Calculated properties

Cu2V in Immm by DFT (PBEsol) → bulk modulus K 184 GPa
In4Ni3Pt2 in P3m1 by r2SCAN meta-GGA → bulk modulus K 124 GPa
Cu3Ru2Y in P6/mmm by DFT (PBEsol) → bulk modulus K 164 GPa
IrCa2O4 in P4/mmm by SevenNet-0 (machine-learned potential) → bulk modulus K 68 GPa